Calculated properties

With r2SCAN with HSE06 band edges, we obtain for Ir on Zn's site in Zn4SeS3 in P-43m (an ordered alloy) an E_ZPL (electron capture, initial charge +1) of 2.03 eV, a relaxation energy E_rel (electron capture, initial charge +1) of 0.32 eV, an average phonon energy for electron capture in charge state +1 of 28 meV, a Huang–Rhys factor (lower bound) for electron capture in the +1 charge state of 11.4, a classical activation energy for non-radiative electron capture by a centre of charge +1 of 2.27 eV and a full width at half maximum of the emission band at room temperature for electron capture at charge +1 of 0.32 eV.

Calculations on Se_O in baddeleyite (ZrO2) (3-fold Zr-coordinated O site, mean distance 2.09 Å, total magnetic moment 0 μB for q = +4 and 1 μB for q = +3, metastable configuration for q = +4) with HSE06 (remark: it has rearranged away from the named sites; one charge is never the lowest (negative U)) yield a (4+/3+) level relative to the valence band maximum of 2.14 eV and a (4+/3+) level's depth below the conduction band minimum of 3.15 eV.

With RPBE//rev-vdW-DF2, we obtain for AlH(CH3)2* dissociation to AlH(CH3)* + CH3* on the Al termination of θ-CuAl2(001) at a precoverage of 9.6 Cl atoms nm⁻² (simulation cell of 1.46 nm² in the surface plane) (remark: the layer has a lower arrangement that the search missed; the barrier may be too high, as the path starts above the reactants' lowest state; the surface itself rearranges; the layer rearranges into a higher form than its reference, and a lower one may exist; may include a further rebuilding of the surface; any barrier to entering the layer is left out) an apparent activation energy relative to the gas-phase reactant of 0.99 eV.

Calculations on the gas-phase ion-pair formation e⁻ + Co(MeCp)(chd) → Co(MeCp)⁻ + chd⁺ + e⁻ (chd: 1,3-cyclohexadiene) with ωB97M-V//ωB97X-D3(BJ) (remark: not checked against measurements; the double hybrid and the other functionals disagree) yield an Eth (thermochemical, 0 K) of 9.62 eV.

Calculations on the removal of OH from gaseous WCl4(OH) to leave WCl4 with CCSD(T)//ωB97X-D3(BJ) (remark: not checked against measurements) yield a bond cleavage energy at 0 K of 3.54 eV.

With HISS, we obtain for interstitial H near the interface of SiO2 with Al0.25Ga0.75N of either polarity (SiO2/Al0.25Ga0.75N(000-1) (N face) interface 2, 4.8 Å into the Al0.25Ga0.75N, 1 N bonded at q = +1, 3 Al bonded at q = -1) (remark: one site in one model; the same calculation in HSE06 missed its lab check) a +1/-1 trap level above the Al0.25Ga0.75N valence band edge of 3.19 eV.

With HSE06 on r2SCAN geometries, we obtain for an In atom (with a share of the trapped electrons; neighbours O at 2.14, 2.14, 2.22 and 2.52 Å; nearest metal Zn at 2.61 Å; 2.33 Å from the defect) at an O vacancy holding one H (charge -1; as H on metal; the missing O was bonded to 3 In; nearest metals In at 2.1 Å, In at 2.2 Å, In at 2.3 Å, Zn at 3.1 Å and Zn at 3.2 Å) in In-Zn-O in the amorphous phase (In:Zn at. ratio 1:1) (remark: such values missed their lab check, which had only other elements; a learned potential made the glass; it may ionize in a larger cell; metals trap two of the electrons, and in HSE06 such forms are almost never as stable as charge +1) an indium-115 quadrupolar coupling C_Q of -330 MHz and an EFG tensor asymmetry of 0.65.

Calculations on the reaction CO* → C* + O* on Ni-terminated δ-Ni2Si(100) (axes b < a < c) precovered with 5.7 CO per nm² (simulation cell of 1.05 nm² in the surface plane) with optB88-vdW//rev-vdW-DF2 (remark: the same calculation in rev-vdW-DF2 missed its lab check on clean surfaces' barriers) yield an ETS − EIS, with the adsorbed reactant as initial state of 2.15 eV, a reverse barrier referenced to the products adsorbed separately of 0.65 eV, an apparent activation energy relative to the gas-phase reactant of 0.66 eV and a ΔΔE_TS (covered − clean, each vs. gas phase) of 0.22 eV.

With PBEsol ΔSCF on HSE06 geometries, we obtain for an O atom (bonded to 1 Si at 1.59 Å and 1 Hf at 2.08 Å with an angle of 131°; 2.5 Å from the defect's centre; 0.5 Å into the amorphous SiO2 from the interface) at interstitial H (charge -1; 0.4 Å into the amorphous SiO2 from the interface) in a stack of amorphous SiO2 with an amorphous HfO2 overlayer (remark: atoms' shifts narrowly missed their lab check; one small model of the interface; includes a wider rearrangement of the stack; includes this model's interface dipole) an O 1s chemical shift from the average binding energy in the bulk-like region of the amorphous HfO2 in the absence of the defect of -0.04 eV, an O 1s initial-state shift with respect to the average binding energy in the interior of the amorphous HfO2 without the defect of -0.79 eV and a core-hole screening part of the oxygen 1s XPS peak shift from the mean position inside the defect-free amorphous HfO2 layer of 0.75 eV.

Calculations on one impact of a neutral 25 eV Ne atom on fluorinated monoclinic HfO2(-111) at a coverage of 18.3 F nm⁻² (incidence normal to the surface, impact site 0.1 Å from the uppermost Hf atom, passing 0.54 Å from F sitting 1.8 Å above the top and 0.10 Å from Hf sitting at the top, target at 0 K) with PBEsol on r2SCAN geometries (remark: not checked against measurements; one trajectory, not a mean) yield a total-energy difference, final state (relaxed slab, departed species at rest) minus initial state (undisturbed slab, free projectile) of 2.39 eV.

Calculations on substitutional Fe on the Hf site in freestanding 1T-HfSe2 monolayer with rev-vdW-DF2 (remark: depends on the cell's size; a lower bound, as the guest's own compounds aren't counted; not checked against measurements) yield a formation energy of the neutral defect under Hf-rich conditions, with μ_Fe referenced to bcc Fe of 4.49 eV and a formation energy of the neutral defect under Se-rich conditions, with μ_Fe referenced to bcc Fe of 0.67 eV.

With PBEsol ΔSCF on r2SCAN geometries, we obtain for Ni_Mg in MgO (charge +2, atom: O with 1 Ni at 1.93 Å and 5 Mg at 2.12 to 2.35 Å, 1.9 Å from the defect) (remark: such values missed their lab check; less sure, as charge may have moved towards the hole) an EB(O 1s) − EB(O 1s, perfect crystal) of 1.07 eV.

Calculations on P63mc GaN containing 1.2×10²¹ cm⁻³ of In_Ga substitutional defects (2.78% of Ga sites) (periodic dopants in the neutral charge state, lattice vectors of the r2SCAN-relaxed undoped host, spin-orbit effects omitted) with r2SCAN (remark: not checked against measurements) yield a doped-to-undoped conduction band velocity ratio at the filling level for one electron per dopant, corrected for supercell band folding of 0.99, an unfolded conduction-band spectral weight at the Fermi level expected for one electron per dopant of 98 %, an In character of the CB (at EF for 1 e⁻ per dopant) of 3.1 % and a pre-doping CB weight on the replaced atom at EF for 1 e⁻ per dopant of 1.0 %.

Calculations on rhodium (111) surface, bare before adsorption, with 16.1 × 10¹⁴ S atoms/cm² adsorbed (lateral cell area of 0.75 nm²) with r2SCAN+rVV10 (remark: a rebuilt layer, which a real surface needn't reach; from a provisional projection; r2SCAN+rVV10's magnetism here may be an artefact) yield a mean ICOHP in the starting surface of the rhodium–rhodium back bonds that remain intact, surface Rh subsequently bonded to 1 added S of -1.19 eV and a back-bond strength as mean ICOHP after modification, intact Rh–Rh bonds of surface Rh bonded to 1 added S of -1.11 eV.

Calculations on the gas-phase dissociative ionization e⁻ + GaMe3(NHMe2) → GaMe3 + HNMe2⁺ + 2 e⁻ with CCSD(T)//ωB97X-D3(BJ) (remark: not checked against measurements) yield an Eth (thermochemical, 0 K) of 9.23 eV.

Calculations on an O atom (bonded to 3 In and 1 Zn; 2.92 Å from the defect) at an O vacancy holding one H (charge -1; as H on metal; the missing O was bonded to 1 In and 2 Ga; nearest metals Ga at 1.9 Å, Ga at 2.0 Å, In at 2.3 Å, In at 3.0 Å and Zn at 3.5 Å) in amorphous In-Ga-Zn-O (In:Ga:Zn = 2:1:1) with r2SCAN (remark: not checked against measurements; a learned potential made the glass; it may ionize in a larger cell; metals trap two of the electrons, and in HSE06 such forms are almost never as stable as charge +1; without the cell's charged background, about 0.2 eV higher per unit of positive charge; with the core hole its sign may differ) yield an initial-state contribution to the O 1s binding energy shift from the average over O atoms in the defect-free film of -0.34 eV and an O 1s BE shift (initial state only, same atom, defective minus pristine) of -0.01 eV.

Calculations on a short-circuited NiSi2(111)/Zn0.67Mg0.33O(0001)/NiSi2(111) capacitor with a wurtzite film and Si-terminated electrodes (8 cation planes, ordered alloy with zigzag chains of the minority cation, fluorite-type NiSi2 strained to the film, abrupt single-domain model) with LDA on r2SCAN+rVV10 geometries (remark: not checked against measurements; carriers spilled into the film in r2SCAN+rVV10, so barriers and fields reflect a pinned band edge, not the interface) yield an out-of-plane electric field E_film (negative if opposed to the polarization P) of -0.1 MV/cm.

Calculations on Pt at the Cu(111)/TiN(111) coincidence interface with Ti-terminated TiN (interfacial solute density of one atom per 0.66 nm², 4:3 surface cells in coincidence at 30°, TiN side strained by -2.4% and -2.4%) with RPBE (remark: the same calculation in r2SCAN missed its lab check; an idealized interface, with no sites tried inside the TiN; the conductor would break within itself first) yield a Rice-Wang change in cleavage work per impurity atom (negative when embrittling), impurity left on the Cu side of the cleaved interface of 0.38 eV.

Calculations on Re_Al in alpha-Al2O3 in R-3c (total magnetic moment 1 μB for q = +3 and 2 μB for q = +2) with HISS (remark: such values missed their lab check) yield a full width at half maximum of the emission band at 0 K for electron capture at charge +3 of 0.76 eV.

Calculations on an O vacancy near the interface of amorphous La2O3 on amorphous HfO2 (5.2 Å into the amorphous HfO2 from interface 2, at a site bonded to 3 Hf) with HSE06 (remark: one site in one model) yield a spin-only total magnetic moment of the supercell, charge state 0 of 0.00 μ_B and a d_min(Hf–Hf) across the vacancy, q = 0 of 3.16 angstrom.

With r2SCAN, we obtain for polar orthorhombic (Pca21) HfO2 with Ba on 6.25% of the cation sites and compensating vacancies on 3.12% of the O sites ((001) film at -2% biaxial strain, one quasi-random Hf30Ba2O62 cell) (remark: not checked against measurements) a mean static relative permittivity at constant strain of 20.7, a film k value (static, out-of-plane, fixed strain) of 23.1, a mean high-frequency relative permittivity of 4.68, a static dielectric constant along the long a axis at fixed strain of 18.7, an ε22(0), electronic plus ionic, at fixed strain of 20.2 and an ε33^S (static, polar axis c) of 23.1.

Calculations on an In atom (bonded to 6 O; 3.77 Å from the defect) at interstitial H (charge -1; as H on metal; nearest metals Ga at 1.7 Å, In at 2.3 Å, Ga at 2.9 Å, Ga at 3.2 Å and In at 3.3 Å) in In-Ga-O in the amorphous phase (In:Ga at. ratio 3:1) with r2SCAN (remark: such values missed their lab check, which had only other elements; a learned potential made the glass; usually not the lowest form at this charge) yield an indium-115 quadrupolar coupling C_Q of 191 MHz and an EFG tensor asymmetry of 0.78.

Calculations on an In atom (bonded to 5 O; 3.56 Å from the defect) at an O vacancy holding two H (charge 0; as two H on metals; the missing O was bonded to 2 In and 2 Zn; nearest metals In at 2.1 Å, Zn at 2.2 Å, Zn at 2.4 Å, In at 2.8 Å and Zn at 3.0 Å) in In-Zn-O in the amorphous phase (In:Zn at. ratio 1:2) with r2SCAN (remark: not checked against measurements; a learned potential made the glass; includes a lasting rearrangement of the glass; with the core hole its sign may differ) yield an initial-state contribution to the In 1s binding energy shift from the average over In atoms in the defect-free film of -0.18 eV and an In 1s BE shift (initial state only, same atom, defective minus pristine) of 0.10 eV.

With r2SCAN, we obtain for Cl trapped at a vacancy of Hf in HfN in Fm-3m (Cl next to 6 N and 4 Hf, including the vacancy's formation, Cl taken from HCl with release of H2, removed Hf referred to the pure element) (remark: not checked against measurements) a solution energy without ZPE correction of 5.73 eV and a solution energy E_sol including zero-point energy of 5.73 eV.